DFT results

When Na2AuBi3ZrS8 (C2/m, No. 12) is calculated with WC, the calculated energy band gap is 0.39 eV.
We ran hybrid DFT (HSE06) on PbSi2C2 (R3m) and found that its calculated energy band gap is 0.00 eV.